1. MgO (magnesia), vacancy-Na pair (Va_O–Na_Mg), charge 0, spin 1/2, about C4v symmetry, nucleus: Mg with 5 O at 2.02 to 2.10 Å, 3.13 Å from the atom with the most spin, mean of 4 alike: DD-PBE0 on HSE06 geometries (remark: the isotropic part lacks core polarization) ²⁵Mg Fermi contact term a_iso -11.9 MHz, ²⁵Mg axial hyperfine parameter b (A∥ = a + 2b) -1.43 MHz